Simulation summary

MgFeTi(PO4)3 (R3c) was studied in r²SCAN+U, where its maximum magnetic moment on an individual atom equals 4.00 μ_B, its net magnetization equals 0.00 T and its FM stabilisation energy against the most favourable competing order equals -17 meV per magnetic atom.

Within QSGW with the vertex, InB3O6 (C2, No. 5) is found to have a fundamental gap from vertex-corrected quasiparticle self-consistent GW of 7.54 eV and a lowest direct QP bandgap (QSGW incl. vertex correction) of 7.91 eV.

Within r2SCAN, InSc2Se4 (Cmcm, No. 63) is found to have an atomic volume of 23.8 Å^3/atom.

Within r2SCAN, ZnCo2Ge (Fm-3m, No. 225) is found to have a maximum magnetic moment on an individual atom of 0.76 μ_B, a net magnetization of 0.00 T, a spin polarization ratio at the Fermi energy (absolute value) of 0.00 % and a FM stabilisation energy against the most favourable competing order of -33 meV per magnetic atom.

Within r2SCAN, a neutral nitrogen monovacancy in Sn3Sr9N2 (P-3m1, No. 164) is found to have a change in net magnetic moment per vacancy of 1.57 μ_B.

Ba3PbBr4F4 (P4mm) was studied in HSE06+D3, where its net magnetization equals 0.00 μ_B/atom.

BaZn3Sn (I4mm) was studied in r2SCAN, where its net magnetization equals 0.00 μ_B/atom.

Within HSE06, Zn3InGaO6 (R3m) is found to have an atomic volume of 11.8 Å^3/atom.

AgTa2Te4 (C2/m) (no spin) was studied in HSE06, where its crystal density equals 8.72 g/cm^3.

Within HSE06, Al27As26N (P1, No. 1) is found to have a computed energy band gap of 1.97 eV.

Within an optimally tuned hybrid with spin-orbit coupling, Sr6P3N (P21/c) is found to have a computed energy band gap of 1.85 eV.

Ca5CdO6 (C2/m) was studied in HSE06, where its computed energy band gap equals 4.75 eV.

CaZnO2 (Pnma) was studied in r2SCAN, where its atomic volume equals 11.9 Å^3/atom.

Ag2GaAlSe4 (I-4) was studied in r2SCAN, where its elastic shear modulus equals 17 GPa and its Young modulus equals 47 GPa.

PbSnTe2 (P4/mmm) was studied in r²SCAN+rVV10, where its ΔH_f equals -0.38 eV atom⁻¹.

PtAgTeO6 (C2/c, No. 15) was studied in HSE06, where its computed minimum direct band gap equals 1.37 eV.